We ran r²SCAN+rVV10 on a surface Ni atom (bonded to 6 Al and 4 Ni, and to Zn of the adsorbate; 0.2 Å below the adsorbate-free surface's top heavy atom; one of 2 alike) beside reacted ZnMe2 (split into CH3Zn (on Al and Ni) and CH3 (on Al and Ni)) on NiAl(110) (clean surface) (coverage = 1.08/nm2) (remark: other products may be lower) and found that its d_min(Ni–Al) is 2.40 Å, its largest bonded Ni–Al distance is 2.50 Å, its Ni-Ni bond length (min) is 2.79 Å, its longest Ni–Ni bond length is 2.87 Å and its Ni–Zn bond length to the adsorbate is 2.47 Å.